| crystal | case | method | remark | result |
|---|---|---|---|---|
| (0001)-oriented wurtzite Al0.67Sc0.33N between shorted (111)-oriented platinum electrodes | 8 cation planes thick, ordered alloy with zigzag chains of the rarer cation, fcc Pt strained to fit the film, abrupt single-domain model, polarized from bottom to top, with one N moved from the film's outermost layer into the electrode at the top interface, one per 55 Å², neutral cell | r2SCAN+rVV10 | not checked against measurements | distance from the vacancy to the nearest Sc atom after relaxation 2.44 Å; distance from the vacancy to the nearest Pt atom after relaxation 2.08 Å; distance from the vacancy to the nearest N atom after relaxation 3.00 Å; distance from the vacancy to the nearest Al atom after relaxation 2.08 Å; nearest Pt distance from the moved N, relaxed geometry 1.95 Å |
| (0001)-oriented wurtzite Al0.67Sc0.33N between shorted (111)-oriented aluminum electrodes | 8 cation planes thick, ordered alloy with zigzag chains of the rarer cation, fcc Al strained to fit the film, abrupt single-domain model, polarized from bottom to top, with one N vacancy in the layer of cation plane 7 from the bottom, one per 55 Å², neutral cell | r2SCAN+rVV10 | not checked against measurements; an electrode reconstructed | distance from the vacancy to the nearest Sc atom after relaxation 2.09 Å; distance from the vacancy to the nearest Al atom after relaxation 1.92 Å |